Computed values

| compound | space group | system | method | remark | result |
|---|---|---|---|---|---|
| perovskite SrTiO₃:Hf (1 Hf_Ti per 4 f.u.) | - | (001)-oriented film fully strained on SrRuO₃, P1 symmetry, pseudocubic axes a ≤ b | DFT (PBEsol) | not checked against measurements; functionals give different space groups; for one orientation of the dopants | lattice constant a 3.900 Å; lattice constant b 3.900 Å; lattice constant c 4.002 Å; volume per formula unit 60.87 Å³; mean bond angle at the anions that join octahedra 168.3 degrees |
| Ni(CH2CHCH2)Cp adsorbed on Ni/Si-terminated NiSi(010) (axes b < a < c) | - | - | rev-vdW-DF2 | this method missed its lab check | formation energy (against Ni(CH2CHCH2)Cp(g)) -2.14 eV; formation energy (against Ni(s), CH4(g) and H2(g)) 7.66 eV |
| MoO2Cl2 adsorbed on Ru(0001), with a quarter layer of O in hcp hollows (2×2) | - | coverage 0.99 per nm², intact | vdW-DF2 | not checked against measurements; at best metastable, as a reacted form is lower in r2SCAN+rVV10 | adsorption energy (negative if bound) -1.13 eV |
| amorphous SiO₂ after drying, with exposed, strained Si and a free OH coverage of 1.4 per nm² | - | reaction BCl3 → BCl2* + Cl*, cell footprint 1.45 nm², gas pressure set to 10 Pa | transition-state theory on HSE06-D3(BJ)//r2SCAN+rVV10 | r2SCAN+rVV10 missed its lab check on sticking probabilities; one patch of a glass that a learned potential made; the slab has a lower form | Arrhenius activation energy of the reaction from the adsorbed state (250 °C) 0.36 eV; log10 of the rate constant of the reaction from the adsorbed state in s⁻¹ (250 °C) 9.6; log10 of the reverse rate constant in s⁻¹ (250 °C) -3.8; log10 of the forward rate per site in s⁻¹, ignoring the reverse reaction (250 °C) 2.4 |
| star-C4 adsorbed on Si-terminated C54-TiSi2(111) | - | star-C4: three bare carbon atoms around a fourth | r2SCAN+rVV10//rev-vdW-DF2 | the same calculation in rev-vdW-DF2 missed its lab check | formation energy (against CH4(g) and H2(g)) 7.37 eV |
| intermetallic MoSn₂ | P6₂22 | at the r2SCAN equilibrium geometry | r2SCAN with spin–orbit coupling | - | ballistic conductance per area (across the (0001) plane) 0.131 ×10¹⁵ S/m²; ballistic conductance per area (across the (10-10) plane) 0.281 ×10¹⁵ S/m²; ballistic conductance per area (across the (11-20) plane) 0.282 ×10¹⁵ S/m²; ballistic conductance per area (across the (10-11) plane) 0.274 ×10¹⁵ S/m² |
| an extra In atom in amorphous SiO2 of ordinary density, built by bond switching | - | charge +3, Fermi level at mid-gap, mean over cells' lowest sites | HSE06 on r2SCAN geometries | not checked against measurements; the glass is a bond-switching model | solution energy (against a free In atom) 4.24 eV |
| interstitial Se inside the layer in free-standing monolayer WSe2 (2H) under 2% biaxial compression | - | - | r2SCAN+rVV10 | the same atoms are lower as another defect; not checked against measurements | formation energy when neutral (from solid Se) 7.30 eV; formation energy when neutral (W-rich) 8.09 eV; formation energy when neutral (Se-rich) 7.30 eV |